Q: What does vdW-DF give for ordered Cd0.5Zn0.5Se0.75Te0.25 [C2, No. 5]?
A: The hole mass (harmonic mean over directions) is 0.183 m_e.

Task: estimate the DFT (PBEsol) result for ordered K2NaAs0.5P0.5 [P-6m2, No. 187].
Answer: hole mass (harmonic mean over directions) 0.741 m_e, shear modulus (Hill average) 11.26 GPa, Young's modulus (Hill average) 27.90 GPa, elastic constant C11 36.31 GPa and elastic constant C12 12.07 GPa